Calculated properties

Crystal, Case, Theory, Remark, Smallest separation between an Hf atom of the molecule and an H atom of an inhibitor [Å], "Vertical position of the precursor's Hf atom relative to the topmost non-hydrogen atom of the unperturbed layer, positive above [Å]", net Bader charge of the adsorbed molecule [e]
"TiN (100), bare", "tetrakis(dimethylamido)hafnium adsorbed on a full inhibitor layer of aniline (bound by aniline → C6H6N* + ½ H2; 4.5 per nm²), surface cell area 1.78 nm²", r2SCAN+rVV10, its electronic state is in doubt, 3.19, 3.8, 0.01
W(110) (clean surface), "HfI4 adsorbed on a full inhibitor layer of butylphosphonic acid (bound by BuPO3H2 → PC4H10O3* + ½ H2; 5.4 per nm²), surface cell area 1.48 nm²", r2SCAN+rVV10, -, 3.08, 2.7, -0.17
Cu(111) (clean surface), "HfCl4 adsorbed on a full inhibitor layer of 1-octanethiol (bound by OctSH → C8H17S* + ½ H2; 6.1 per nm²), surface cell area 1.48 nm²", r2SCAN+rVV10, -, 2.89, 3.7, -0.01